Simulation summary

| formula | symmetry | system | functional | remark | result |
|---|---|---|---|---|---|
| VRe2 | Fd-3m | - | BLYP | - | computed band gap 0.0 eV |
| Cr2TaMoC4 | Pmm2 | uniaxial strain ∥ [010]: +1.5% | WC | - | computed band gap 0.0 eV |
| AgCu3Al6 | P3m1 | lattice parameters set to CoCu3Al6 values | WC | - | density of states within about 0.2 eV of the Fermi level 0.230 states/eV per atom |
| TaNbCo3Al3 | P4mm | - | DFT-HSE06 | doubtful: it includes the strain energy of another functional's geometry | formation energy 0.0 eV/atom |
| CoCrF6 | R-3 | - | PBEsol+SOC | - | density of states within about 0.2 eV of the Fermi level 0.717 states/eV per atom; largest spin moment on one atom 2.888 μB; largest orbital moment on one atom, in size 0.226 μB |
| MoPt2Al4 | R-3m | - | DFT-PBEsol | - | computed band gap 0.0 eV |
| Ti3Co2Au3 | P-62m | - | EAM (force field) | - | volume 16 Å³/atom |
| Ni5B2 | Cmmm | - | SevenNet-0 (machine-learned potential) | - | volume 9 Å³/atom |